interstitial H near the interface of amorphous SiO2 on amorphous InGaZnO4 (model 2), 5.1 Å into the amorphous InGaZnO4 from interface 2, bonded to 1 O at charge +1, bonded to 1 Ga at charge -1 by HSE06 hybrid DFT (remark: one site in one model; shallow levels aren't counted) -> charge state stable throughout the band gap of amorphous InGaZnO4 1 e
O vacancy with added H near the amorphous Al2O3/amorphous InGaZnO4 interface, 0.4 angstroms inside the Al2O3 (amorphous) from interface 2 by HISS (remark: one site in one model; shallow levels aren't counted; the passivant doesn't stay bonded at the defect; includes a wider rearrangement of the stack) -> charge state stable throughout the band gap of amorphous InGaZnO4 3 e